Calculated properties

| formula | symmetry | system | method | remark | result |
|---|---|---|---|---|---|
| lime (CaO) | - | -1.6% uniaxial strain along [111] | PET-MAD-S 1.6+D3(BJ) (machine-learned potential) | - | energy relative to the unstrained cell 2.055 meV/atom; uniaxial stress, positive in tension -2.932 GPa |
| 4H-Ag | P63/mmc | -3% biaxial strain in the (0001) plane | r²SCAN | doubtful | energy relative to the unstrained cell 20.90 meV/atom |